Computed values

orthorhombic perovskite YbCrO3
functional: r2SCAN+U
ρ_calc: 8.47 g/cm3
energy relative to competing phases: -32 meV per atom

Si3H3OBr7·H2O (P1, no. 1)
functional: r2SCAN+D4
theoretical smallest valence-to-conduction band separation at the same k-point: 4.61 eV

Ca2HgAs2 (Cmc2_1, no. 36)
functional: HSE06 hybrid DFT
theoretical smallest valence-to-conduction band separation at the same k-point: 0.88 eV
ρ_calc: 5.61 g/cm3
energy relative to competing phases: -8 meV per atom

SrSnN2 (R-3m)
functional: HSE06 hybrid DFT
ΔEf: -0.22 eV atom⁻¹

Na5CuO2Se (P4/mmm, no. 123)
functional: r2SCAN+rVV10
ρ_calc: 2.84 g/cm3
energy relative to competing phases: -23 meV per atom
E_coh: 3.30 eV atom⁻¹

MnSeO4 (I-4, no. 82)
functional: r2SCAN+U
magnetic moment: 0.00 μ_B/atom

K2Y3Te4 (P-3m1)
functional: r2SCAN+rVV10
ρ_calc: 4.39 g/cm3
energy relative to competing phases: 69 meV per atom
E_coh: 4.18 eV atom⁻¹
density of states at the Fermi level: 0.43 per eV per atom

GdCoIrSi2 (I-4m2)
functional: r2SCAN meta-GGA
ρ_calc: 9.84 g/cm3
energy relative to competing phases: -1 meV per atom
E_coh: 5.98 eV atom⁻¹
density of states at the Fermi level: 0.30 per eV per atom

NbOs2B6 (Cmcm, no. 63)
functional: r2SCAN meta-GGA
bulk modulus K: 315 GPa

TaPb6SnSe2 (P-3m1, no. 164)
functional: r2SCAN meta-GGA
ΔEf: -0.28 eV atom⁻¹

InRe3Se4Br2 (P-1, no. 2)
functional: r2SCANh
r2SCANh band gap: 1.90 eV

BaSnS2 (P2_1/c, no. 14)
functional: r2SCAN+rVV10
theoretical VBM–CBM gap: 2.22 eV
observed: band gap 2.4 eV (monoclinic)